Computed values

Within HSE, a complex of beryllium substituting for gallium and an interstitial hydrogen atom in cubic GaSb (remark: shallow levels aren't counted) is found to have a charge state stable across the entire band gap of 0 e. In on Zn's site next to Mg on Zn's site in wurtzite ZnO (space group P63mc) was studied in HSE (remark: shallow levels aren't counted), where its charge state stable across the entire band gap equals 1 e. Within HSE, P on Se's site next to interstitial H in 2H-WSe2 (space group P63/mmc) (remark: shallow levels aren't counted) is found to have a charge state stable across the entire band gap of 0 e. Selenium substituting for phosphorus in 3C-GaP was studied in HSE (remark: shallow levels aren't counted), where its charge state stable across the entire band gap equals 1 e.